Computed values

crystal; case; functional; remark; result
substrate-free HfO2 film with a thickness of 8 cation layers, cut parallel to the (101) plane of the polar Pca21 crystal; polarization axis c, +1.5% applied biaxial strain, 1 OH⁻ bound to the positively poled surface and as many H⁺ to the negatively poled one per 37 Å² cell; r2SCAN+rVV10; not checked against measurements; "average M–O_2c bond length on the negative polar face 1.98 Å; Bader charge averaged over O atoms bound to 2 cations on the face with negative polarization charge -1.25 e; average M–O_3c bond length on the negative polar face 2.15 Å; Bader charge averaged over O atoms bound to 3 cations on the face with negative polarization charge -1.32 e; average cation–OH bond length for 2-fold coordinated OH on the negative polar surface 2.23 Å; average Bader charge qB of OH bridging 2 cations on the negatively polarised face -0.71 e"
substrate-free Hf0.5Zr0.5O2 film with a thickness of 6 cation layers, cut parallel to the (001) plane of the polar Pca21 crystal; polar axis c, Hf and Zr in alternate planes, at +3% biaxial strain, bare, faces named by its polarization as cut; r2SCAN+rVV10; "not checked against measurements; the film left that phase as it relaxed, and what it became depends on the search"; "average M–O_2c bond length on the negative polar face 1.97 Å; Bader charge averaged over O atoms bound to 2 cations on the face with negative polarization charge -1.21 e; average M–O_4c bond length on the negative polar face 2.26 Å; Bader charge averaged over O atoms bound to 4 cations on the face with negative polarization charge -1.39 e"
free-standing (111) slab of monoclinic (P21/c) ZrO2 with 5 cation layers; in-plane lattice constants optimized, areas taken before relaxation, unpassivated; r2SCAN+rVV10; not checked against measurements; "average metal–oxygen bond distance for surface O bonded to 2 cations 2.00 Å; mean QTAIM charge of surface O with 2 nearest-neighbour cations -1.26 e; average metal–oxygen bond distance for surface O bonded to 3 cations 2.15 Å; mean QTAIM charge of surface O with 3 nearest-neighbour cations -1.33 e; average metal–oxygen bond distance for surface O bonded to 4 cations 2.21 Å; mean QTAIM charge of surface O with 4 nearest-neighbour cations -1.35 e"
free-standing (112)-oriented anatase TiO2 film (I41/amd, 6 cation layers thick); double-sided H2O adsorption, 4 per side per 29 Å² cell; r2SCAN+rVV10; not checked against measurements; "average metal–oxygen bond distance for surface O bonded to 2 cations 1.89 Å; mean QTAIM charge of surface O with 2 nearest-neighbour cations -1.16 e; average metal–oxygen bond distance for surface O bonded to 3 cations 1.95 Å; mean QTAIM charge of surface O with 3 nearest-neighbour cations -1.17 e; mean d(M–OH) for surface OH bonded to 1 cation 1.87 Å; net Bader charge averaged over surface OH units each bonded to 1 metal ion -0.58 e"